First-principles data

Calculations on the reaction acac* + N2H4* → Hacac* + NH2NH* on Ru(0001) (Hacac: acetylacetone (enol), acac: acetylacetonate) with r²SCAN+rVV10//rev-vdW-DF2 (remark: not checked against measurements) yield a reaction energy (each species adsorbed separately) of -0.14 eV. With optB88-vdW//rev-vdW-DF2, we obtain for the dissociation of adsorbed CH₂N into adsorbed HCN and H on Mo(321) (remark: not checked against measurements) a reaction energy (each species adsorbed separately) of -0.40 eV.